DFT results

Calculations on Li$_{2}$ZnO$_{2}$ in No. 216 with r2SCAN yield a net magnetic moment μ of 0.0 μ_B/atom. Calculations on MgCN$_{2}$ in No. 119 with r2SCANh yield a net magnetic moment μ of 0.0 μ_B/atom. With r2SCAN+rVV10, we obtain for Bi2SnTe4 in R-3m a net magnetic moment μ of 0.0 μ_B/atom. Calculations on La4Os3 in I-43d with PBE yield a net magnetic moment μ of 0.0 μ_B/atom. Calculations on ordered Sr$_{0.5}$Ca$_{1.5}$N$_{3}$ in No. 8 with r2SCAN yield a net magnetic moment μ of 0.0 μ_B/atom. With r2SCAN+rVV10, we obtain for Fe(IO$_{3}$)$_{3}$ in No. 148 a net magnetic moment μ of 0.0 μ_B/atom. With r2SCAN+U, we obtain for Li$_{3}$Ni$_{2}$In$_{3}$O$_{8}$ in No. 22 a net magnetic moment μ of 0.0 μ_B/atom. Calculations on Hg$_{3}$S$_{2}$I$_{2}$ in No. 74 with HSEsol yield a net magnetic moment μ of 0.0 μ_B/atom.